First-principles data

chlorine incorporated in place of oxygen in the amorphous InGaZnO4 network, original O-site coordination: 1 Ga + 2 Zn at 1.83, 1.93 and 1.96 Å, respectively by r2SCAN (remark: a learned potential made the glass; not checked against measurements; one site in one model; one of its charges may have a lower form; includes a lasting rearrangement of the glass; in a larger cell the conduction band may take its electrons) -> Ec − ε(−1/+1) -1.71 eV